Calculations on hexagonal CaCdOS (P6_3mc) (under uniaxial strain of +1.5% in the [0001] direction) with DFT-r2SCAN yield a CBM effective mass of 0.29 m_0.